Simulation summary

Q: What does HSE06+D3 give for Pb substituting for Si in orthorhombic SiS2 in Ibam (6.25% Pb)?
A: The theoretical largest spacing between adjacent energy levels near the Fermi level is 2.613 eV and the theoretical energy gap between occupied and unoccupied states is 2.613 eV.

Q: What does hybrid DFT (HSE06) give for a neutral Li interstitial in InGa5P6 in Pm (24-atom cell)?
A: The theoretical largest spacing between adjacent energy levels near the Fermi level is 1.999 eV and the theoretical energy gap between occupied and unoccupied states is 0.000 eV.

Q: What does DFT (r2SCAN) give for a neutral Ti-site vacancy (site 2 of 3) in H2O13Ti6 in #12 (supercell size: 42 atoms)?
A: The theoretical largest spacing between adjacent energy levels near the Fermi level is 1.625 eV and the theoretical energy gap between occupied and unoccupied states is 0.717 eV.

Task: estimate the TASK result for ordered Cs1.5Na1.5As in #166.
Answer: theoretical largest spacing between adjacent energy levels near the Fermi level 1.567 eV and theoretical energy gap between occupied and unoccupied states 1.567 eV

Task: estimate the hybrid DFT (HSE06) result for ordered Cs0.2Rb0.8I in #166.
Answer: theoretical largest spacing between adjacent energy levels near the Fermi level 4.793 eV and theoretical energy gap between occupied and unoccupied states 4.793 eV

Q: What does hybrid DFT (HSE06) give for a Tl atom occupying an In lattice site in AgInSSe in #24 (site fraction 1/8)?
A: The theoretical largest spacing between adjacent energy levels near the Fermi level is 1.088 eV and the theoretical energy gap between occupied and unoccupied states is 1.088 eV.

Task: estimate the DD-r²SCANH result for Lu substituting for Ba (6-fold site) in palmierite-type Ba3Nb2O8 in R-3m (1 in 12) (remark: doubtful: the k-mesh, or the interpolation on it, may be too coarse).
Answer: theoretical largest spacing between adjacent energy levels near the Fermi level 5.934 eV, total magnetization of the cell 1 μB and maximum site-projected spin moment 0.028 μB

Task: estimate the hybrid DFT (HSE06) result for a neutral Ge-site vacancy in hafnium germanate (HfGeO4) in #125 (supercell size: 48 atoms).
Answer: theoretical largest spacing between adjacent energy levels near the Fermi level 3.297 eV, theoretical energy gap between occupied and unoccupied states 0.294 eV, total magnetization of the cell 4 μB and maximum site-projected spin moment 0.875 μB

Q: What does TM give for a P atom occupying a N lattice site (site 1 of 4) in Hf3N2O3 in #8 (site fraction 1/8)?
A: The theoretical largest spacing between adjacent energy levels near the Fermi level is 2.485 eV and the theoretical energy gap between occupied and unoccupied states is 2.485 eV.

Q: What does hybrid DFT (HSE06) give for BaZn2B2O6 in P-1?
A: The theoretical largest spacing between adjacent energy levels near the Fermi level is 4.919 eV and the theoretical energy gap between occupied and unoccupied states is 4.919 eV.

Task: estimate the hybrid DFT (HSE06) result for AlAs6Ga2In3 in #25.
Answer: theoretical largest spacing between adjacent energy levels near the Fermi level 0.946 eV and theoretical energy gap between occupied and unoccupied states 0.946 eV

Experiment gives undoped SiC (2H, P63mc) a band gap of 3.3 eV.
Task: estimate the hybrid DFT (HSE06) result for a Cu atom occupying a Si lattice site in wurtzite silicon carbide (site fraction 1/36) (remark: doubtful: the moment doesn't fit the electron count, so bands are partly filled on this k-mesh).
Answer: theoretical largest spacing between adjacent energy levels near the Fermi level 1.785 eV, theoretical energy gap between occupied and unoccupied states 0.000 eV, total magnetization of the cell 1.5 μB and maximum site-projected spin moment 0.378 μB

Q: What does DD-r²SCANH give for a neutral Sr-on-Ba antisite defect (12-fold site) in 6H hexagonal perovskite Ba3O9SrTa2 (supercell size: 30 atoms)?
A: The theoretical largest spacing between adjacent energy levels near the Fermi level is 6.673 eV and the theoretical energy gap between occupied and unoccupied states is 6.673 eV.

Q: What does rMS-RPBEl give for a neutral O-site vacancy (site 1 of 2) in F2O2Pd in #2 (supercell size: 30 atoms)?
A: The theoretical largest spacing between adjacent energy levels near the Fermi level is 0.991 eV and the theoretical energy gap between occupied and unoccupied states is 0.991 eV.

Q: What does AM05 give for P substituting for Se in Cd2HgSeTe2 in Cmc21 (1 in 6)?
A: The theoretical largest spacing between adjacent energy levels near the Fermi level is 0.310 eV and the theoretical energy gap between occupied and unoccupied states is 0.000 eV.

Task: estimate the hybrid DFT (HSE06) result for a neutral Zn-site vacancy in CdMgSe3Zn in #156 (supercell size: 54 atoms).
Answer: theoretical largest spacing between adjacent energy levels near the Fermi level 1.766 eV and maximum site-projected spin moment 0.267 μB